Simulation summary

| crystal | method | remark | result |
|---|---|---|---|
| hexagonal GaS(0001)/trigonal SnS2(0001) | r²SCAN+rVV10 | - | ideal work of separation (W_sep) 0.266 J m⁻²; shortest interatomic distance across the interface 3.72 angstrom; dipole potential step across the interface -0.0424 eV |
| R-3c AlF3(11-20) on P42/mcm AgTaF6(102), fit 3 | r²SCAN+rVV10 | - | ideal work of separation (W_sep) 0.821 J m⁻²; shortest interatomic distance across the interface 1.77 angstrom; dipole potential step across the interface 0.747 eV |
| tetragonal Ga2AsP(001) [zincblende (100)]/orthorhombic CuSbS2(001) | r²SCAN+rVV10 | - | ideal work of separation (W_sep) 0.835 J m⁻²; shortest interatomic distance across the interface 2.27 angstrom; dipole potential step across the interface -0.0538 eV |
| orthorhombic MoO3(100)/cubic CdS(100) | r²SCAN+rVV10 | - | ideal work of separation (W_sep) 0.285 J m⁻²; shortest interatomic distance across the interface 2.49 angstrom; dipole potential step across the interface 1.36 eV |
| Im-3m W(100) on Fm-3m NaF(100) | r²SCAN+rVV10 | this method failed a lab check: work of separation | ideal work of separation (W_sep) 1.32 J m⁻² |
| trigonal Mg3Sb2(0001)/trigonal CaMg2N2(0001) | r²SCAN+rVV10 | - | ideal work of separation (W_sep) 1.05 J m⁻²; shortest interatomic distance across the interface 2.13 angstrom; dipole potential step across the interface 0.953 eV |
| face-centered cubic Rh(100)/orthorhombic PtGe(001) | r²SCAN+rVV10 | - | ideal work of separation (W_sep) 3.79 J m⁻²; shortest interatomic distance across the interface 2.35 angstrom; work function difference (film minus the substrate) 0.392 eV |
| tetragonal RbAlF4(100)/monoclinic V2O5(001) | r²SCAN+rVV10 | - | ideal work of separation (W_sep) 0.161 J m⁻²; shortest interatomic distance across the interface 2.92 angstrom; dipole potential step across the interface -0.184 eV |